Computed values

* YNiCuSi2 (I-4m2), (100) surface, 11.8 Å film: LDA calculated VBM–CBM gap 0.00 eV
* FeNi$_{5}$P (P4/mmm, No. 123): GGA-PBEsol calculated VBM–CBM gap 0.00 eV
* Ba$_{3}$In$_{2}$Ge$_{4}$ (C2/m, No. 12): HSE calculated VBM–CBM gap 0.00 eV
* Sc$_{3}$As$_{2}$S, slab model of the (010) surface, ca. 8 Å thick, outermost scandium exchanged for lanthanum: HSE calculated VBM–CBM gap 0.00 eV
* Ga$_{7}$Al$_{3}$ (100) surface (C2/m, No. 12), film 7.4 angstroms in thickness: r²SCAN calculated VBM–CBM gap 0.00 eV
* FeCoNi2 (P-3m1), (11-20) surface, 7.4 Å film: HSE calculated VBM–CBM gap 0.00 eV
* Pb$_{2}$SiGeO$_{6}$ (Fm$\bar{3}$m, No. 225): HSE calculated VBM–CBM gap 1.66 eV
* Ca$_{2}$ZnGa$_{6}$ (110) surface (C2/m, No. 12), film 10.1 angstroms in thickness: GGA-PBEsol calculated VBM–CBM gap 0.00 eV
* BaAuSn (P6$_{3}$/mmc, No. 194): HSE calculated VBM–CBM gap 0.00 eV
* YLuBi$_{2}$O$_{8}$ (C2, No. 5): TASK calculated VBM–CBM gap 1.70 eV
* Sc$_{8}$Fe$_{2}$InGa$_{5}$ (I4/mmm, No. 139): LDA calculated VBM–CBM gap 0.00 eV
* Cd$_{3}$Zn$_{2}$S$_{5}$ (100) surface (C2, No. 5), film 13.4 angstroms in thickness: GGA-PBEsol calculated VBM–CBM gap 1.15 eV